Computed values

With r2SCAN, we obtain for a VPd$_{2}$ contact to GaN(000-1) an interfacial energy of 0.94 J m⁻².